DFT results

Crystal; Symmetry; Case; Theory; Result
MgSnBr₆; R3̄; -; GW (G0W0@HSE06); calculated lowest direct bandgap 3.198 eV
Ba₂AgAs; R3m; constrained to the Ba₂AgP lattice; SOGGA11-X; calculated lowest direct bandgap 2.632 eV
ScZrTaO6; P42nm; +2.4% biaxial strain in the (001) plane; DFT-r2SCAN; calculated lowest direct bandgap 3.846 eV
InAlPSb; Pmm2; under 6 GPa; DFT-HSE06; calculated lowest direct bandgap 1.043 eV
BeHg₂Zn₂Se₅; I4̄m2; uniaxially strained by +2.4% along [100]; DFT-PBEsol; calculated lowest direct bandgap 0.335 eV
MgGa₂SnO₆; R3; -; DFT-HSE06; "calculated lowest direct bandgap 4.492 eV; direction-averaged hole mass m_h (harmonic mean) 1.549 m_e"
ZnAl₂Te₄ (zinc aluminum telluride); P4̄2m; -; GW (G0W0@HSE06); calculated lowest direct bandgap 2.629 eV
CdMg4S2Se3; Imm2; -; DFT-HSE06; "calculated lowest direct bandgap 3.035 eV; direction-averaged hole mass m_h (harmonic mean) 0.688 m_e"